## AlTaTi2 in P4/mmm, #123
PBEsol results
lowest zone-center optical phonon frequency (negative if imaginary): 178.5 cm⁻¹

## TiCdInCl6 in P312, #149
r²SCAN results
lowest zone-center optical phonon frequency (negative if imaginary): 36.94 cm⁻¹

## Zn2Ba3O5 in Immm, #71
CHGNet 0.3.0 (machine-learned potential) results
lowest zone-center optical phonon frequency (negative if imaginary): -122.0 cm⁻¹

## CdCu2SiSe2Te2 in Fmm2, #42
PET-OMAD-S (machine-learned potential) results
lowest zone-center optical phonon frequency (negative if imaginary): 39.12 cm⁻¹

## Co2Ru4NbMo in Pmm2, #25
SevenNet-0 (machine-learned potential) results
lowest zone-center optical phonon frequency (negative if imaginary): 68.31 cm⁻¹

## Pt8Ir in I4/mmm, #139
PBEsol results
lowest zone-center optical phonon frequency (negative if imaginary): 102.9 cm⁻¹

## NbIr2Rh in Cmcm
MACE-MPA-0 (machine-learned potential) results
lowest zone-center optical phonon frequency (negative if imaginary): 96.13 cm⁻¹

## W7V in P4/mmm, #123
PBEsol results
lowest zone-center optical phonon frequency (negative if imaginary): 130.6 cm⁻¹

## Pb5GeSe3S3 in P4/mmm
PET-MAD-S 1.6 (machine-learned potential) results
lowest zone-center optical phonon frequency (negative if imaginary): -120.3 cm⁻¹

## CsScH2P2O8 in P21/c, +1.5% uniaxial strain along [100]
r2SCAN+D3(BJ) results
lowest zone-center optical phonon frequency (negative if imaginary): 37.40 cm⁻¹
average ε∞: 2.739
isotropically averaged refractive index n(λ → ∞): 1.655

## GaCu2AuMg4 in R-3m, #166
MACE-MPA-0 (machine-learned potential) results
lowest zone-center optical phonon frequency (negative if imaginary): 54.39 cm⁻¹

## CS2 in P42/mnm, at 2 GPa
CHGNet 0.3.0+D3(BJ) (machine-learned potential) results
lowest zone-center optical phonon frequency (negative if imaginary): -79.80 cm⁻¹